Calculations on a sheet of PbSe with optB88-vdW yield an electron effective mass of 0.13 m_e.